When FePdSb4(010) (space group P21/c, No. 14) (9.5 Å thick layer) is calculated with HISS (remark: doubtful: it includes the strain energy of another functional's geometry), the surface formation energy is 0.65 J/m². When SnHgS2(100) (space group P-1, No. 2) (11.2 Å thick layer) is calculated with DFT-r2SCAN, the mean nearest-neighbor separation is 2.499 Å, the film thickness measured between the outermost atomic centers is 10.00 Å and the shortest interatomic distance is 2.378 Å. When SnGeSeTe(11-20) (space group R3m, No. 160) (8.4 Å thick layer) is calculated with SevenNet-l3i5 (machine-learned potential), the surface formation energy is 0.21 J/m². We ran PET-OMat-S (machine-learned potential) on Cu substituting for Pt (12-fold site) in CaPt7Bi2P2 (space group I4/mmm) (1 in 14) and found that its substitution energy is 0.75 eV. When Hf2SnS4Se2 (space group Cm, No. 8) is calculated with PET-MAD-S 1.6+D3(BJ) (machine-learned potential), the G_VRH is 20.60 GPa, the Young's modulus (Voigt–Reuss–Hill average) is 50.82 GPa and the Poisson's ratio ν_H in the Hill approximation is 0.234. When NbCr4Ga (space group F-43m, No. 216) is calculated with BLYP+SOC, the DOS within ~0.4 eV of E_F is 0.684 states/eV per atom. We ran r²SCAN+SOC on CaRhSi (space group P4/nmm, No. 129) and found that its heat of formation is -0.89 eV atom⁻¹. When YbPt2B(11-20) (space group P6222, No. 180) (3.6 Å thick layer) is calculated with DFT-HSE06, the WF is 3.60 eV. We ran DFT-HSE06 on the (100) surface of EuFCl (space group P4/nmm) (10.1 Å film) and found that its calculated band gap is 2.31 eV. When SrPtAl2 (space group R-3m, No. 166) is calculated with DFT-r2SCAN, the DOS within ~0.4 eV of E_F is 0.585 states/eV per atom. When InAl3P2Sb2 (space group Cmm2) is calculated with TASK, the calculated largest spacing between adjacent energy levels near the Fermi level is 1.360 eV and the calculated HOMO-LUMO gap is 1.360 eV. When IrAl3(001) (space group Cmcm, No. 63) (4.2 Å thick layer) is calculated with PET-OMAD-S (machine-learned potential), the surface formation energy is 1.92 J/m². When Mg8In3 (space group C2/m, No. 12) is calculated with DFT (LDA) (remark: doubtful: it includes the strain energy of another functional's geometry), the heat of formation is -0.10 eV atom⁻¹. We ran SOGGA on the (11-20) surface of Mg2Y3In (space group P-3m1) (10.6 Å film) and found that its WF is 3.67 eV. When ThNiSi(110) (space group I41md, No. 109) (7.1 Å thick layer) is calculated with DFT-PBEsol, the surface formation energy is 1.72 J/m². When Ca3PtAl3Sn2(10-10) (space group P-62m, No. 189) (12.5 Å thick layer) is calculated with DFT (LDA) (remark: doubtful: it includes the strain energy of another functional's geometry), the surface formation energy is 1.03 J/m².